DFT results

## SbTiNbO6 (P-1), +1% biaxial strain in the (001) plane
r²SCAN results
directionally averaged hole effective mass (harmonic mean): 1.062 m0
ΔE vs. the undeformed cell: 1.446 meV atom⁻¹
average in-plane stress (tensile positive): 2.167 GPa

## ordered Si<sub>1.5</sub>Ge<sub>1.5</sub>N<sub>4</sub> (R3, #146)
GGA-PBEsol results
remark: doubtful
directionally averaged hole effective mass (harmonic mean): 1.488 m0

## In<sub>2</sub>TeO (Ima2, #46)
r²SCAN results
directionally averaged hole effective mass (harmonic mean): 0.305 m0

## AlB<sub>3</sub>N<sub>4</sub> (Pmm2, #25), at 4.5 GPa
vdW-DF2 results
remark: doubtful
directionally averaged hole effective mass (harmonic mean): 1.201 m0

## InCr<sub>2</sub>LiF<sub>8</sub> (I422, #97), +1.2% biaxial strain in the (001) plane
GGA-PBE results
remark: doubtful
directionally averaged hole effective mass (harmonic mean): 4.956 m0

## ordered Sn<sub>0.2</sub>Si<sub>0.8</sub>C (Imm2, #44)
r²SCAN results
directionally averaged hole effective mass (harmonic mean): 0.577 m0

## AuNaC<sub>2</sub>N<sub>2</sub> (R-3, #148), at 7.5 GPa
r²SCAN results
remark: doubtful
directionally averaged hole effective mass (harmonic mean): 0.131 m0

## ordered Sn<sub>0.125</sub>Ge<sub>0.875</sub>Se (Cm, #8), +2.4% biaxial strain in the (001) plane
r2SCAN+rVV10 results
directionally averaged hole effective mass (harmonic mean): 1.553 m0
ΔE vs. the undeformed cell: 7.444 meV atom⁻¹
average in-plane stress (tensile positive): 1.916 GPa